DFT results

Formula	Space group	Case	Theory	Remark	Result
amorphous Si3N4 with 4.3 NH2 and 4.3 NH per nm²	-	dimethylbis(methylcyclopentadienyl)hafnium adsorbed on a full inhibitor layer of acetic acid (bound by AcOH + NH2* → C2H3O2* + NH3; 4.3 per nm²), 1.16 nm² cell, gas at 10 Pa	transition-state theory on r2SCAN+rVV10	not checked against measurements; one patch of a glass that a learned potential made; the slab has a lower form; with estimated vibrations	log10 of the equilibrium fractional coverage of the molecular (non-dissociated) precursor state at 250 °C, ignoring its reactions -6.4
c-HfO2 (100) slab in vacuum (Fm-3m, 4 cation layers)	-	bare surfaces	LDA on r2SCAN+rVV10 geometries	not checked against measurements; the film left that phase as it relaxed, and what it became depends on the search	surface excess energy per unit area relative to the parent crystal, averaged over both sides 1.510 J/m²; total energy relative to the bulk m-phase (P21/c) 764.4 meV per cation; magnitude of the vacuum potential step across the slab 0.00 eV
the gas-phase dissociative ionization e⁻ + Mo(NtBu)2H → Mo(NtBu)H + NtBu⁺ (rearranged) + 2 e⁻	-	-	PBE0-D3(BJ)//ωB97X-D3(BJ)	not checked against measurements; the double hybrid and the other functionals disagree	thermochemical onset at 0 K 10.56 eV
gaseous tris(dimethylamino)phosphine (P(NMe2)3)	-	P atom (bonded to 3 N), isolated, in vacuum	r2SCAN ΔSCF on r2SCAN+rVV10 geometries	-	P 2p3/2 XPS binding energy on the vacuum scale with single-line experimental calibration 136.37 eV; P 2p3/2 BE shift from P with 3 bonded H neighbors in PH3 vapor -0.67 eV; initial-state contribution to the P 2p3/2 core-level shift relative to P bonded to 3 H in gas-phase PH3 0.32 eV; P 2p3/2 BE shift due to final-state effects, referenced to P with 3 bonded H neighbors in PH3 vapor -0.99 eV
gas-phase ion-pair formation e⁻ + WF6(NHMe2) → WF5(NHMe2)⁺ + F⁻ + e⁻	-	-	r2SCAN-D4//ωB97X-D3(BJ)	not checked against measurements	thermochemical onset at 0 K 8.55 eV
gaseous GeH3SiHCl2	-	-	ωB97X-D3(BJ)	-	dipole moment μ 1.48 D
amorphous SiO2 with 4.1 OH per 100 Å² of surface	-	H2O adsorbed on a full inhibitor layer of 2,2,6,6-tetramethyl-3,5-heptanedione (enol) (bound by Hthd + OH* → C11H19O2* + H2O; 1.4 per nm²), in-plane cell area 1.45 nm²	ωB97M-V//r2SCAN+rVV10	r2SCAN+rVV10 missed its lab check on layers' densities and losses; one patch of a glass that a learned potential made; the reference surface relaxed to a lower form; the slab has a lower form	molecular adsorption energy (negative if bound) -0.44 eV
HfO2:Sn (12.5 cat%) in the monoclinic P21/c phase	-	zero stress, one Hf28Sn4O64 special quasirandom structure (SQS)	DFT-r2SCAN	not checked against measurements	relative energy with respect to the ferroelectric Pca2_1 phase -51.3 meV per formula unit
gas-phase dissociative electron attachment e⁻ + Ta(NtBu)(OH)3 → Ta(NtBu)(OH)2 + OH⁻	-	-	PBE0-D3(BJ)//ωB97X-D3(BJ)	not checked against measurements	thermochemical onset at 0 K 3.74 eV
*C2H4 → *CH2CH + *H over Ir(111)	-	-	harmonic transition-state theory on r2SCAN+rVV10//rev-vdW-DF2	the same calculation in rev-vdW-DF2 missed its lab check on barriers	log10 k_fwd (s⁻¹) at 200 °C 11.7; log10 k_fwd (s⁻¹) at 300 °C 11.8; log10 k_fwd (s⁻¹) at 400 °C 12.0; log10(k_rev/s⁻¹) at 300 °C, per site at unit coverages 8.8; log10 of the reaction probability per gas-surface collision at 300 °C 0.0
amorphous SiC:H dielectric whose H atomic fraction is 42% (represented by Si40C44H60)	-	reaction Si-Si + HF → Si-F + H-Si of one molecule with one Si-Si bond, for one 2.4 Å bond taken as typical, with Si (coordinated to 3 C and 1 Si, at 89°, 111° and 119° to the bond) displaced from the attacked Si (coordinated to 1 H, 1 C and 2 Si)	r2SCAN+rVV10	barely checked against measurements; the glass is a bond-switching model; other bonds change too; probably about 0.2 eV too low, to judge by coupled cluster on molecules; the highest of 2 saddles	transition-state energy relative to the gas-phase molecule and pristine glass 1.51 eV; E_a (from the molecule's lowest state next to the bond) 2.02 eV
cubic Pt3In7	Im-3m, #229	relaxed using the r2SCAN functional	r2SCAN with spin–orbit coupling + Boltzmann transport with a constant mean free path	not checked against measurements	transverse ordinary magnetoresistance Δρ/ρ_0 (three-axis mean, B × mean free path = 100 T·nm) 3.9 %; transverse ordinary magnetoresistance Δρ/ρ_0 (three-axis mean, B × mean free path = 1000 T·nm) 65 %; ordinary (orbital) longitudinal magnetoresistance averaged over three axes at a field–mean-free-path product of 100 T nm 2.2 %; ordinary (orbital) longitudinal magnetoresistance averaged over three axes at a field–mean-free-path product of 1000 T nm 34 %
rutile TiO2 with 1 Ge for Ti in 8 formula units	-	(101) film clamped to the lattice of MoO2, space group P1, the ideal rutile cell's axes	PBEsol on r2SCAN+rVV10 geometries	not checked against measurements	a-axis Born effective charge averaged over the O atoms -2.48 e; average Born effective charge of O along the b axis -2.63 e; mean Z*_cc(O) -3.48 e
interstitial O2 molecule in In2O3 (amorphous)	-	site beside a cavity, triplet O2 when q = 0, metal-bonded through only one O, O–In bond length 2.54 Å	DFT-r2SCAN	a learned potential made the glass; not checked against measurements, and a related check on crystals missed; one site in one model; in a larger cell the conduction band may take its electrons	effective correlation energy U 0.47 eV
zinc blende Ga0.75Sc0.25N with In on 8.33% of the cation sites	-	stress-free, one quasi-random Ga32Sc12In4N48 cell	r2SCAN+rVV10	-	effective coordination number of Ga 4.0; average bond distance of Ga to its bonded neighbors 1.962 Å; effective coordination number of Sc 4.0; average bond distance of Sc to its bonded neighbors 2.072 Å; effective coordination number of In 4.0; average bond distance of In to its bonded neighbors 2.130 Å
1,3-dimethylimidazol-2-ylidene adsorbed on hydroxylated α-Al2O3(0001), with 15.3 bridging OH per nm²	-	molecular adsorption, coverage 0.73 nm⁻²	r2SCAN+rVV10	-	deformation energy of the surface 0.18 eV; adsorbate distortion energy 0.03 eV; adsorbate-surface interaction energy E_int at the adsorbed geometry -1.12 eV; non-local van der Waals contribution to the adsorption energy -0.31 eV
tetragonal (P42/nmc) Hf0.25Zr0.75O2 with uncompensated vacancies on 6.25% of the O sites	-	stress-free, one quasi-random Zr24Hf8O60 cell	DFT-r2SCAN	not checked against measurements	shortest edge length of the pseudo-cubic unit cell 5.071 Å; intermediate axis length of the pseudocubic unit cell 5.081 Å; max(a_pc, b_pc, c_pc) 5.193 Å
the reaction Rh(C2H4)(CO)2* → Rh(CO)2* + C2H4* on Al/Rh-terminated RhAl(110)	-	-	rev-vdW-DF2	this method puts whole depositions too far uphill	reaction energy with each species adsorbed separately -0.14 eV
K	Im-3m	r2SCAN structure	PBEsol + Boltzmann transport with a constant mean free path	not checked against measurements	transverse ordinary magnetoresistance Δρ/ρ_0 (three-axis mean, B × mean free path = 100 T·nm) 0.00 %; transverse ordinary magnetoresistance Δρ/ρ_0 (three-axis mean, B × mean free path = 1000 T·nm) 0.003 %; ordinary (orbital) longitudinal magnetoresistance averaged over three axes at a field–mean-free-path product of 100 T nm 0.00 %; ordinary (orbital) longitudinal magnetoresistance averaged over three axes at a field–mean-free-path product of 1000 T nm 0.001 %
an isolated pair of neutral Li and W atoms	-	lowest electronic state found, relative to the separate atoms	scalar-relativistic r2SCAN	not checked against measurements	E_int at R = 0.4 Å 696.8 eV; E_int at R = 0.45 Å 499.9 eV; E_int at R = 0.5 Å 365.3 eV; E_int at R = 0.6 Å 205.8 eV
Sn at the Σ5 (310)[001] symmetric tilt grain boundary in bcc Mo	-	replacing Mo, 1.27 solute atoms per nm²	r2SCAN + Landauer transport	this method missed its lab check on pure metals' clean boundaries; may not be converged	solute-induced increase in specific grain boundary resistance 0.187 fΩ m²; specific resistance 0.855 fΩ m²; electron reflection coefficient R (mean) 51.2 %; areal Landauer conductance 0.5986 ×10¹⁵ S/m²
B20 cobalt monosilicide	-	Co_Si defect	RPBE	not checked against measurements	V_rel 1.9 Å3; ΔM_tot (defective minus pristine cell) 4.7 Bohr magnetons; dE_f/dε for biaxial strain in the (001) plane, tension positive -29 meV/%; strain coefficient of the formation energy for uniaxial stress along [100], tension positive -10 meV/%
wz-GaN:Ca,Ta with 8.33% Ca and 4.17% Ta as percentages of all cation sites	-	zero stress, one Ga42Ca4Ta2N48 special quasirandom structure (SQS)	DFT-PBEsol	not checked against measurements	kt² 2.9 %
H-covered Si(100)-p(2×1) with all dimers doubly occupied (one H per dimer Si)	-	Ga atom (in C2H6Ga; bonded to 2 C, and to Si of the surface) of reacted GaMe3 (split into C2H6Ga (on Si) and CH3 (on Si)), surface coverage 0.85 nm⁻²	r2SCAN ΔSCF on r2SCAN+rVV10 geometries	its lab check passed, but had no case like this; its calibration, in a metal, may not carry over; other products may be lower	E_B(Ga 2p3/2) (adsorbate-free surface E_vac = 0, calibrated to one experimental line) 1121.98 eV